First-principles data

| crystal | symmetry | case | theory | remark | surface formation energy [J/m²] |
|---|---|---|---|---|---|
| PtPdSi2 | Pmn21 | (010) surface, 16.7 Å film | GGA-PBEsol | - | 1.81 |
| cadmium tin diphosphide (CdSnP2) | P3m1 | (11-20) facet, 4.1 Å thin film | GGA-PBEsol | - | 0.44 |
| (11-20) C3Mo2W surface | P-6m2 | 7.2 Å thin film | r2SCAN meta-GGA | - | 3.70 |
| (101) ordered W0.5Mo0.5Si2 surface | P4/mmm | 11.9 Å thin film | GGA-PBE | doubtful: it includes the strain energy of another functional's geometry | 2.21 |
| In5NP3As | Imm2 | (010) surface, 4.1 Å film | r2SCAN meta-GGA | - | 0.56 |
| (0001) N2Ti3 surface | R-3c | 7.2 Å thin film | WC | doubtful: it includes the strain energy of another functional's geometry | 3.22 |
| (11-20) CdMg2O4Zn surface | R-3m | 7.7 Å thin film | GGA-PBEsol | - | 1.72 |
| (001) rutile-type rhodium(IV) oxide surface | - | 4.6 Å thin film | GGA-PBE | - | 2.17 |
| (010) ordered Sb2Se0.5Te2.5 surface | C2/m | 6.3 Å thin film | PET-MAD-S 1.6 (machine-learned potential) | - | 0.44 |
| (100) As2CaFeMn surface | I-4m2 | 5.7 Å thin film | GGA-PBEsol | - | 1.41 |
| (100) cubic germanium(II) telluride surface | Fm-3m | 12.0 Å thin film | r2SCAN meta-GGA | doubtful: it includes the strain energy of another functional's geometry | 0.12 |
| (11-20) ordered In0.8Ga0.2P surface | R3m | 6.2 Å thin film | SevenNet-0+D3(BJ) (machine-learned potential) | - | 0.76 |